Computed values

CdPb3SSe3 (space group Immm), Imm2 order with 42% unlike pairs by PBEsol => calculated bandgap 0.0 eV